DFT results

formula  symmetry  system  method  remark  result
Pd4Sn  I4/m  -  r2SCAN  -  K_0 172 GPa
CsHoK2O8P2  P-3m1  (0001) face  r2SCAN  may be polar  E_surf 0.8 J m-2
Cu2SSe3SiZn  Cm  (0 0 1) face  r2SCAN  may be polar  E_surf 1.0 J m-2
Nd4Te3Zn  Pm-3m  -  r²SCAN+rVV10  -  enthalpy of formation -1.3 eV/atom
ordered scheelite-type bismuth iron molybdate  -  (0 1 0) face  r²SCAN+U  -  E_surf 0.6 J m-2
C40 tantalum disilicide  P6422  (21-30) face  r²SCAN+rVV10  -  E_surf 2.6 J m-2
Ca2Hf3O8  C2/m  -  PBE0  -  ε_s 14
MoRhSi  Pnma  -  r2SCAN  the magnetic order is undecided  largest atom-resolved magnetic moment 0.55 μB; spontaneous magnetization 0.00 T; unsigned degree of spin polarisation at E_F 0.00 %; energy gain of the FM state over the most stable alternative spin configuration -9 meV per magnetic atom
BaGe2Pd  Cmcm  -  r2SCAN  -  calculated density 6.86 g cm⁻³; decomposition energy ΔE_d (compound minus competing phases) 37 meV/atom; cohesive energy 4.12 eV/atom; DOS at E_F 0.57 per eV per atom
Ge4TeTh5  Immm  -  r²SCAN+rVV10  -  total magnetic moment per atom 0.0 Bohr magnetons per atom
GeInPt  P4/nmm  (1 0 0) face  r2SCAN  -  work function 4.5 eV
In6Pb  R-3  -  r2SCAN  -  V/N 27 Å³ per atom